Simulation summary

* Ba4Sc2Hf2O11 (space group P4/mmm), interstitial He: r2SCAN binding energy of an extra helium atom to the host lattice -0.40 eV, volume occupied by a single inserted He atom 2.3 Å3, net cell magnetic moment change ΔM for one added He atom 0.00 Bohr magnetons
* Sc<sub>3</sub>Zr<sub>6</sub>C<sub>8</sub> (space group P3m1, no. 156), He at an interstitial site (He<sub>i</sub>): r2SCAN binding energy of an extra helium atom to the host lattice -1.03 eV, volume occupied by a single inserted He atom 8.4 Å3, net cell magnetic moment change ΔM for one added He atom -1.9 Bohr magnetons